Simulation summary

laitakarite (Bi4Se2S) by r2SCAN+D4 → elongation of the equilibrium crystal habit 1, flatness of the minimum-surface-energy crystal shape 2.45, dominant facet family's share of the equilibrium crystal shape (ECS) area 52 %, mean surface energy of the equilibrium morphology 0.30 J/m², formation energy of a 5-nanometer particle -0.222 eV/atom, Wulff crystal sphericity 0.80
orthorhombic LuPd2Cu in Pnma by r2SCAN → elongation of the equilibrium crystal habit 1.01, flatness of the minimum-surface-energy crystal shape 1.03, dominant facet family's share of the equilibrium crystal shape (ECS) area 20 %, mean surface energy of the equilibrium morphology 1.445 J/m², formation energy of a 5-nanometer particle -0.456 eV/atom, Wulff crystal sphericity 0.97